Computed values

According to r2SCAN+rVV10 with HSE06 band edges, Mg(10$\bar{1}$0)/MgO(100) (remark: this method failed a lab check: a barrier's change between two metals on one substrate) has an E$_c$ − E$_F$ at the interface of 2.45 eV and an E$_F$ − E$_v$ at the interface of 4.24 eV.